Simulation summary

CuMgO2 in P3m1 by r2SCAN meta-GGA => magnetic moment 0.25 μB/atom